MgCu5Au7 in Imm2, no. 44 was studied in r²SCAN, where its imaginary part of the interband dielectric function at 3 eV equals 7.9 and its imaginary part of the interband dielectric function at 5 eV equals 4.7.
Within r²SCAN, Ca2AuGa12 in P4/mmm, no. 123 is found to have an imaginary part of the interband dielectric function at 3 eV of 23 and an imaginary part of the interband dielectric function at 5 eV of 5.6.